* ZnCdTe2 (space group P-4m2): vdW-DF-cx calculated bandgap 0.87 eV